Calculated properties

Compound	Symmetry	Functional	Calculated direct gap E_g^dir [eV]	Bandgap calculated with spin–orbit coupling (SOC) [eV]	Calculated minimum direct band gap with spin-orbit coupling [eV]
C₁₀H₁₂Br₄N₂Pb	C2/m, #12	HSE06	1.25	1.17	1.17